DFT results

formula	case	theory	remark	result
methyl-functionalized amorphous SiO$_{2}$ (model of SiOCH) with 2.8 Si-CH$_{3}$/nm² and 1.4 OH/nm²	reaction O-H* + MoCp2H2 → O-MoH2(C5H5)* + CpH (MoCp2H2 = bis(cyclopentadienyl)dihydridomolybdenum), supercell area of 1.45 nm²	optB88-vdW//r²SCAN+rVV10	r2SCAN+rVV10 missed its lab check on barriers; one patch of a glass that a learned potential made; the slab may have a lower form	activation barrier relative to the adsorbed state 1.66 eV; E$_{TS}$ − E(separated reactants) 0.61 eV
otherwise clean Si0.5Ge0.5(001)-2×1, strained to the lattice of Si (−2.0%)	reaction H* + H* → H2(g) (recombinative desorption) at the two atoms of one dimer (Si-H and Ge-H), 2.36 nm² cell	RPBE//r²SCAN+rVV10	r2SCAN+rVV10 missed its lab check on barriers; a higher saddle may lie on the way; one random arrangement of the alloy; other bonds change too; the reference surface relaxed to a lower form; the surface rearranged as it relaxed	activation energy 1.86 eV; reverse activation barrier measured from the adsorbed final state 0.67 eV
otherwise unpassivated Si(001)-(2×1)	reaction GeH3* → GeH2* + H* (decomposition of an adsorbed fragment; the group's H moves to a surface Si atom that is three or more bonds from its site, and its Ge atom bonds to a surface Si atom that is two bonds from its site) at the two atoms of one dimer (Si-GeH3 and Si-H), surface supercell of 2.36 nm²	HSE06-D3(BJ)//r²SCAN+rVV10	r2SCAN+rVV10 missed its lab check on barriers; a lower path may exist; its electronic state is in doubt; the path was followed in a higher electronic state	activation energy 0.87 eV; activation energy of the reverse reaction 1.55 eV